Calculated properties

rhombohedral AlIn4PSb4 (space group No. 160)
functional: HISS
remark: doubtful
calculated minimum direct band gap: 0.272 eV

tetragonal cadmium sulfide (space group No. 136)
functional: DD-r²SCANH
calculated minimum direct band gap: 2.678 eV
measured: CdS (P63mc): band gap 2.4 eV (bulk)

tetragonal Ru4W (space group No. 87)
functional: PBEsol
stiffness matrix element C33: 489.7 GPa
stiffness matrix element C44: 226.9 GPa
VRH Poisson's ratio: 0.279
polycrystalline longitudinal sound velocity: 6.348 km/s
polycrystalline transverse sound velocity: 3.516 km/s
Debye temperature from elastic constants: 485.6 K

tetragonal InCs2Cl5 (space group No. 123), uniaxially strained by -0.5% along [100]
functional: PBEsol
remark: doubtful
hole effective mass (harmonic mean over directions): 1.563 m₀